crystal; symmetry; system; theory; remark; result
tetragonal RbGeO; I4/mmm; at 2 GPa; PBEsol; -; density of electronic states g(E) within roughly 0.2 eV on either side of the Fermi level 0.186 states/eV per atom
V2Ag5; I4/mmm; on the lattice of Ti2Ag5; PBEsol; -; density of electronic states g(E) within roughly 0.2 eV on either side of the Fermi level 0.905 states/eV per atom
ScTe; P63/mmc; -; HISS; doubtful: the k-mesh, or the interpolation on it, may be too coarse; density of electronic states g(E) within roughly 0.2 eV on either side of the Fermi level 0.440 states/eV per atom
trigonal Hf2KCl6; P-31m; -; PBEsol; -; density of electronic states g(E) within roughly 0.2 eV on either side of the Fermi level 0.839 states/eV per atom
bcc indium metal; -; -; LDA; -; "density of electronic states g(E) within roughly 0.2 eV on either side of the Fermi level 0.437 states/eV per atom; C11 48.27 GPa; C12 51.93 GPa; C44 11.79 GPa"
trigonal Al2Ni3ZnHf2; P3m1; -; PBEsol; -; density of electronic states g(E) within roughly 0.2 eV on either side of the Fermi level 0.502 states/eV per atom
tetragonal ordered InP0.5Sb0.5; P-4m2; at 3 GPa; optB88-vdW; -; "density of electronic states g(E) within roughly 0.2 eV on either side of the Fermi level 0.389 states/eV per atom; average Fermi velocity 9.746 10⁵ m/s"
Sc4CdCu2Zn; R-3m; +1.5% biaxial strain in the (0001) plane, other dimensions held; BEEF-vdW; -; density of electronic states g(E) within roughly 0.2 eV on either side of the Fermi level 0.973 states/eV per atom